Simulation summary

At the transition-state theory on r2SCAN+rVV10 level, the reaction [C4H9S]* + Ta(NMe2)5 → NMe2* + [C4H9S]Ta(NMe2)4 (Ta(NMe2)5 = pentakis(dimethylamido)tantalum) at a full inhibitor layer of butanethiol (bound by BuSH → C4H9S* + ½ H2; 6.1 per nm²), less one molecule per cell, on clean W(110) surface (at a gas pressure of 10 Pa, in a 1.48 nm² simulation cell) (remark: not checked against measurements; an inhibitor lifts off the surface, over an unknown barrier; from a constrained structure, not a true saddle; the reference layer relaxed to a lower form; with estimated vibrations) shows a log10 of the pre-exponential factor for the reaction from the adsorbed state in s⁻¹ at 250 °C of 9.6 and a log10 of the first-order rate constant for reaction of the adsorbed species, in s⁻¹, at 250 °C of -71.8.

At the transition-state theory on r2SCAN+rVV10 level, the reaction Ru(tmm)(CO)3 → RuC7H6O3* (in which its C bonds to the surface's O; Ru(tmm)(CO)3 = tricarbonyl(trimethylenemethane)ruthenium) on pristine amorphous Al₂O₃ (at a gas pressure of 10 Pa, in a 1.11 nm² simulation cell) (remark: this method missed its lab check on sticking probabilities; one patch of a glass that a learned potential made; the adsorbed molecule has a nearly broken bond; with estimated vibrations) shows a log10 of the pre-exponential factor for the reaction from the adsorbed state in s⁻¹ at 250 °C of 12.6 and a log10 of the first-order rate constant for reaction of the adsorbed species, in s⁻¹, at 250 °C of 5.7.

At the transition-state theory on r2SCAN+rVV10 level, the reaction O-H* + Ru(EtCp)2 → O-Ru(EtCp)* + EtCpH (Ru(EtCp)2 = bis(ethylcyclopentadienyl)ruthenium) at a full inhibitor layer of (3-aminopropyl)triethoxysilane (bound by APTES + H* → SiC7H18NO2* + C2H6O; 0.7 per nm²) on methylated amorphous SiO2 (a model of SiOCH), with 2.8 Si-CH3 and 1.4 OH per nm² (1.45 nm² cell, gas at 10 Pa) (remark: not checked against measurements; one patch of a glass that a learned potential made; the slab may have a lower form; with estimated vibrations) shows a log10 of the pre-exponential factor for the reaction from the adsorbed state in s⁻¹ at 250 °C of 13.2 and a log10 of the first-order rate constant for reaction of the adsorbed species, in s⁻¹, at 250 °C of -12.1.

At the transition-state theory on r2SCAN+rVV10 level, the reaction Mo(CO)2(NO)* + H2 → MoH(CO)2(NO)* + H* (with that H on an atom that held the fragment) on β-Si3N4(0001) with 6.0 OH and 6.0 NH per nm², carrying the product of O-H* + Mo(MeCp)(CO)2(NO) → O-Mo(CO)2(NO)* + MeCpH (at a gas pressure of 10 Pa, in a 1.50 nm² simulation cell) (remark: not checked against measurements; the precursor's own reaction is doubtful; the slab has a lower form; with estimated vibrations) shows a log10 of the pre-exponential factor for the reaction from the adsorbed state in s⁻¹ at 250 °C of 14.2 and a log10 of the first-order rate constant for reaction of the adsorbed species, in s⁻¹, at 250 °C of 2.6.

According to transition-state theory on r2SCAN+rVV10, the reaction Si-H* + MoCl5 → Si-Cl* + MoHCl4 on OH/H-terminated Si(100)-(2×1) (one of each per dimer, all OH on the same side of the dimer row) (at a gas pressure of 10 Pa, in a 1.18 nm² simulation cell) (remark: this method missed its lab check on sticking probabilities; a lower path may exist; a lower, reacted state exists; includes a surface proton's move; with estimated vibrations) has a log10 of the pre-exponential factor for the reaction from the adsorbed state in s⁻¹ at 250 °C of 14.9 and a log10 of the first-order rate constant for reaction of the adsorbed species, in s⁻¹, at 250 °C of 2.7.

At the transition-state theory on r2SCAN+rVV10 level, the reaction O-H* + Hf(NO3)4 → O-Hf(NO3)3* + HNO3 on wurtzite CoO(0001) with 5.7 bridging OH per nm² (a model of cobalt's native oxide) (1.40 nm² cell, gas at 10 Pa) (remark: this method missed its lab check on sticking probabilities; a lower path may exist; includes a rearrangement of the surface; the adsorbed molecule has a nearly broken bond; with estimated vibrations) shows a log10 of the pre-exponential factor for the reaction from the adsorbed state in s⁻¹ at 250 °C of 11.2 and a log10 of the first-order rate constant for reaction of the adsorbed species, in s⁻¹, at 250 °C of -0.9.

According to transition-state theory on r2SCAN+rVV10, the reaction [C4H9S]* + Ru(C6H6)(chd) → [C4H9S]Ru(C6H6)* + chd (Ru(C6H6)(chd) = (benzene)(1,3-cyclohexadiene)ruthenium) at a full inhibitor layer of butanethiol (bound by BuSH → C4H9S* + ½ H2; 6.1 per nm²) on clean Cu(111) surface (at a gas pressure of 10 Pa, in a 1.48 nm² simulation cell) (remark: not checked against measurements; from a constrained structure, not a true saddle; with estimated vibrations) has a log10 of the pre-exponential factor for the reaction from the adsorbed state in s⁻¹ at 250 °C of 13.5 and a log10 of the first-order rate constant for reaction of the adsorbed species, in s⁻¹, at 250 °C of -62.3.

According to transition-state theory on r2SCAN+rVV10, the reaction MoF6 → MoF4* + F* + F* at a full inhibitor layer of ethanol (bound by EtOH → C2H5O* + ½ H2; 5.9 per nm²), less one molecule per cell, on bare Mo(110) (1.54 nm² cell, gas at 10 Pa) (remark: not checked against measurements; the inhibitors move aside, over an unknown barrier; the reference layer relaxed to a lower form; with estimated vibrations) has a log10 of the pre-exponential factor for the reaction from the adsorbed state in s⁻¹ at 400 °C of 13.2 and a log10 of the first-order rate constant for reaction of the adsorbed species, in s⁻¹, at 400 °C of 6.7.

According to transition-state theory on r2SCAN+rVV10, the reaction Hf(MeCp)2Me2 → Hf(MeCp)Me2* + MeCp* (Hf(MeCp)2Me2 = dimethylbis(methylcyclopentadienyl)hafnium) on TiN(100) (clean surface) (at a gas pressure of 10 Pa, in a 1.78 nm² simulation cell) (remark: this method missed its lab check on sticking probabilities; with estimated vibrations) has a log10 of the pre-exponential factor for the reaction from the adsorbed state in s⁻¹ at 250 °C of 12.3 and a log10 of the first-order rate constant for reaction of the adsorbed species, in s⁻¹, at 250 °C of -1.2.

According to transition-state theory on r2SCAN+rVV10, the reaction HfI4 → HfI3* + I* at a full inhibitor layer of 3-hexyne (bound by hexyne → C6H9* + ½ H2; 3.2 per nm²), less one molecule per cell, on clean Ru(0001) surface (at a gas pressure of 10 Pa, in a 1.57 nm² simulation cell) (remark: not checked against measurements; from a constrained structure, not a true saddle; the inhibitors move aside, over an unknown barrier; the rate leaves out the wait in a deeper state, so may be far too fast; the top may be a constrained point on the way into the layer; with estimated vibrations) has a log10 of the pre-exponential factor for the reaction from the adsorbed state in s⁻¹ at 250 °C of 12.7.

At the transition-state theory on r2SCAN+rVV10 level, the reaction O-H* + HfCp(OMe)3 → O-Hf(OMe)3* + CpH (HfCp(OMe)3 = (cyclopentadienyl)trimethoxohafnium) at a full inhibitor layer of (dimethylamino)trimethylsilane (bound by SiMe3(NMe2) + H* → SiC3H9* + C2H7N; 2.5 per nm²) on amorphous HfO₂ with 6.7 OH/nm² (at a gas pressure of 10 Pa, in a 1.19 nm² simulation cell) (remark: not checked against measurements; one patch of a glass that a learned potential made; with estimated vibrations) shows a log10 of the pre-exponential factor for the reaction from the adsorbed state in s⁻¹ at 250 °C of 7.3 and a log10 of the first-order rate constant for reaction of the adsorbed species, in s⁻¹, at 250 °C of -11.3.

At the transition-state theory on r2SCAN+rVV10 level, the reaction [C2H3O2]* + MoCl5 → Cl* + [C2H3O2]MoCl4 at a full inhibitor layer of acetic acid (bound by AcOH + OH* → C2H3O2* + H2O; 3.4 per nm²) on amorphous WO₃ with 4.1 OH/nm² (model of the native oxide on W) (at a gas pressure of 10 Pa, in a 1.46 nm² simulation cell) (remark: not checked against measurements; from a constrained structure, not a true saddle; one patch of a glass that a learned potential made; with estimated vibrations) shows a log10 of the pre-exponential factor for the reaction from the adsorbed state in s⁻¹ at 400 °C of 13.2 and a log10 of the first-order rate constant for reaction of the adsorbed species, in s⁻¹, at 400 °C of -0.7.

According to transition-state theory on r2SCAN+rVV10, the reaction O-H* + Ru(EtCp)2 → O-Ru(EtCp)* + EtCpH (Ru(EtCp)2 = bis(ethylcyclopentadienyl)ruthenium) at a full inhibitor layer of ethanol (bound by EtOH + OH* → C2H5O* + H2O; 3.4 per nm²), less one molecule per cell, on amorphous MoO₃ with 4.1 OH/nm² (model of the native oxide on Mo) (at a gas pressure of 10 Pa, in a 1.46 nm² simulation cell) (remark: not checked against measurements; from a constrained structure, not a true saddle; one patch of a glass that a learned potential made; the adsorbed precursor is ionized, so this holds only at about one per cell; with estimated vibrations) has a log10 of the pre-exponential factor for the reaction from the adsorbed state in s⁻¹ at 250 °C of 13.2 and a log10 of the first-order rate constant for reaction of the adsorbed species, in s⁻¹, at 250 °C of -3.3.

At the transition-state theory on r2SCAN+rVV10 level, the reaction HfCp(NMe2)3 → Hf(NMe2)3* + C5H5* (HfCp(NMe2)3 = (cyclopentadienyl)tris(dimethylamido)hafnium) on TiC(100) (clean surface) (at a gas pressure of 10 Pa, in a 1.21 nm² simulation cell) (remark: this method missed its lab check on sticking probabilities; a higher saddle may lie on the way; a structure isn't fully relaxed; the saddle covers only part of the step; with estimated vibrations) shows a log10 of the pre-exponential factor for the reaction from the adsorbed state in s⁻¹ at 250 °C of 12.8 and a log10 of the first-order rate constant for reaction of the adsorbed species, in s⁻¹, at 250 °C of 1.4.

According to transition-state theory on r2SCAN+rVV10, the reaction Ge-H* + MoF6 → Ge-MoF5* + HF on dimerized (100) face of Si₀.₅Ge₀.₅ (2×1 reconstruction, every dimer atom singly H-terminated) (at a gas pressure of 10 Pa, in a 1.22 nm² simulation cell) (remark: this method missed its lab check on sticking probabilities; a higher saddle may lie on the way; an electron probably moves on adsorption; one random arrangement of the alloy; the path was followed in a higher electronic state; with estimated vibrations) has a log10 of the pre-exponential factor for the reaction from the adsorbed state in s⁻¹ at 250 °C of 11.0 and a log10 of the first-order rate constant for reaction of the adsorbed species, in s⁻¹, at 250 °C of -2.5.

At the transition-state theory on r2SCAN+rVV10 level, the reaction PH2(tBu) → PH2* + tBu* (PH2(tBu) = (tert-butyl)phosphine) on clean p(2×2)-reconstructed Ge(100) surface with asymmetric dimers (at a gas pressure of 10 Pa, in a 1.28 nm² simulation cell) (remark: this method missed its lab check on sticking probabilities; a higher saddle may lie on the way; a lower path may exist; a structure isn't fully relaxed; an approximate top, which may be no true saddle; with estimated vibrations) shows a log10 of the pre-exponential factor for the reaction from the adsorbed state in s⁻¹ at 250 °C of 12.7 and a log10 of the first-order rate constant for reaction of the adsorbed species, in s⁻¹, at 250 °C of -5.9.